compound & symmetry & method & result \\
\hline
Ca2Cu2Si & C2/c & DFT (r2SCAN) & net moment 0.00 μB/atom \\
Ca$_{2}$BeN$_{2}$ & I4/mmm, No. 139 & AFQMC on cohesion (with the RPA's size correction) & cohesive energy by AFQMC 4.44 eV per atom; share of the cohesive energy that comes from correlation 39.6 % \\
RhZn7 & Fm-3m & DFT (r2SCAN) & density 8.47 g/cm³; energy above competing phases 44 meV/atom; cohesive energy 2.14 eV/atom; states at Fermi level 0.31 per eV per atom \\
K3NaP2O6F2 & P-3m1 & hybrid DFT (HSE06) & calculated least direct gap 6.51 eV \\
Ti$_{2}$Ta$_{3}$W(10$\bar{1}$) slab & P$\bar{1}$, No. 2 & DFT (r2SCAN) & surface energy 2.58 J/m2 \\
Bi$_{12}$SnO$_{20}$ & I23, No. 197 & G₀W₀@HSE06 & least direct gap by G0W0 from HSE06 4.47 eV; excess of the least direct gap over the band gap by G0W0 from HSE06 0.42 eV \\
HfTi$_{2}$Sb & P4$_{2}$/mmc, No. 131 & DFT (PBEsol) & energy of formation -0.35 eV/atom \\
alpha-copper(II) iodate & - & r2SCAN+U & bulk modulus 37 GPa \\